W3MoTe6Se2 (space group #187) / r2SCAN+rVV10 / distance to the next valence band: 0.08 eV